Crystal  Space group  System  Functional  Result
Hf5Ir2Cu3AlSn4  #1  neutral Cu vacancy, Cu-rich limit  DFT (r2SCAN)  formation energy 2.02 eV
MgSe (magnesium selenide)  #63  -  r2SCAN+rVV10  volume 22.1 Å³ per atom